According to r2SCAN+rVV10 shifted to the HSE06 gap, C10H10Br8N2Sn in #2 has a n(589 nm) at 32° from the a axis of 1.81, a refractive index at 589 nm in a direction 57° from the b axis of 1.99 and a refractive index at 589 nm in a direction 35° from the b axis of 2.09.
At the DFT-r2SCAN level, Sc2NbAlB8 in #191 shows a mean Sc Bader volume of 9.3 Å³, a mean Nb Bader volume of 11.5 Å³, a mean Al Bader volume of 4.2 Å³ and a mean B Bader volume of 9.7 Å³.